First-principles data

layered hexagonal polymorph of AlN (kept unbuckled) containing 2.08% zinc in its cation sublattice and 2.08% oxygen in its anion sublattice, zero pressure, one Al47ZnN47O SQS by r2SCAN+rVV10 => effective coordination number of Al 4.7, mean bond length of Al 1.944 Å, effective coordination number of Zn 4.8, mean bond length of Zn 2.057 Å, effective coordination number of N 4.7, mean bond length of N 1.945 Å
(2×1)-reconstructed Si(100) carrying one H on every dimer atom, etch step (*Si)SiF3 + HCl(g) → *SiH + SiClF3(g) (HCl breaking the last Si-Si back bond; once the site has reacted with 2 HF), 1.18 nm² slab cell by rev-vdW-DF2//r2SCAN+rVV10 (remark: not checked against measurements; a better way to the gas may need less; other bonds change too; the product probably lies well above its usual form) => desorption energy of the gaseous product 0.30 eV
self-trapped holes (a peroxide at charge +2) in amorphous In-Ga-Zn oxide (In:Ga:Zn = 1:3:2), on atoms within a few Å of an O site at the top of the valence band, originally bonded to Ga at 1.91 Å, Zn at 1.94 Å, In at 2.02 Å by DFT (r2SCAN) (remark: a learned potential made the glass; not checked against measurements, and a related check on crystals missed; one site in one model; the holes would rather be in the valence band) => transition level below conduction band (+2/0) 2.03 eV, transition level above valence band (+2/0) -0.41 eV
cubic Mo (Im-3m, #229), unsupported 0.63-nm-thick nanosheet with (100) faces, made, thickness: 4 atomic layers, adsorbate: H (ordered, top side only), coverage: 10.1 atoms/nm² by DFT (r2SCAN) (remark: not checked against measurements; for the clean film: magnetic here, unlike the bulk, perhaps spuriously) => adsorption energy per H atom (against ½ H2, negative if bound, without zero-point energy) -0.66 eV
OH-terminated amorphous SiO2 (4.1 OH nm⁻²), reaction O-H* + InCp → O-In* + CpH (InCp = (cyclopentadienyl)indium) at a full inhibitor layer of (dimethylamino)trimethylsilane (bound by SiMe3(NMe2) + H* → SiC3H9* + C2H7N; 2.8 per nm²), 1.45 nm² periodic slab, gas held at 10 Pa by transition-state theory on r2SCAN+rVV10 (remark: not checked against measurements; one patch of a glass that a learned potential made; the slab has a lower form; with estimated vibrations) => Arrhenius activation energy of the reaction from the adsorbed state (250 °C) 1.40 eV, log10 of the prefactor of the reaction from the adsorbed state in s⁻¹ (250 °C) 13.1, log10 of the rate constant of the reaction from the adsorbed state in s⁻¹ (250 °C) -0.4, log10 of the reverse rate constant in s⁻¹ (250 °C) 2.1, log10 of the reaction probability per collision (250 °C) -13.4
a-InGaZnO4 (cooling rate 3 K/ps), O atom (neighbours Ga at 1.82 Å (which has 4 O), Zn at 1.92 Å (4 O), In at 2.10 Å (4 O); 2.59 Å from the defect) at an O vacancy holding one H (charge -1; as H on metal; the missing O was bonded to 2 In, 1 Ga and 1 Zn; nearest metals In at 1.3 Å, In at 2.1 Å, Ga at 2.3 Å, Zn at 2.7 Å and Ga at 3.4 Å) by HSE06 on r2SCAN geometries (remark: such values missed their lab check; a learned potential made the glass; metals trap two of the electrons, and in HSE06 such forms are almost never as stable as charge +1) => quadrupole coupling C_Q of ¹⁷O 4.96 MHz, field-gradient asymmetry η 0.47
orthorhombic RhSi (Pnma, #62), interstitial rhodium, non-split, open-site interstitial, lowest E_f of those found by DFT (r2SCAN) => relaxation volume (96-site supercell) 19.5 Å³, Bader charge of the interstitial Rh atom -1.69 e
α-PbO2-type TiO2 with 2 Sc for Ti and 1 W for Ti in 8 formula units, lowest arrangement found, stress-free by DFT (LDA) (remark: the same calculation in r2SCAN+rVV10 missed its lab check; these methods wrongly put other TiO2 phases below rutile; the α-PbO2-type cell's phonons weren't tested) => energy relative to the rutile phase -58.8 meV per formula unit